First-principles data

thermal ALD of Ru on Ru(10-15) from Ru(C6H6)(chd), then O3, doses: 10 Pa for 2 s then 100 Pa for 10 s, with 5 s purges, chd: 1,3-cyclohexadiene by a mean-field microkinetic model on RPBE//rev-vdW-DF2 (worse than guessing on published processes) (remark: this model missed its lab check; every site acts as a step edge in the model; the precursor already loosens a ligand as it lands; the model has no sink for the precursor's carbon, so any that stays limits growth; no sign that the precursor is stable; saturation is unsure, as dense layers rebuild the surface) => highest temperature of the ALD window (scanned from 50 to 400 °C) 200 °C